First-principles data

LiIBr2 (P6_3/mmc, #194), -2% strain applied along the [1-100] axis
functional: TASK
computed band gap: 1.37 eV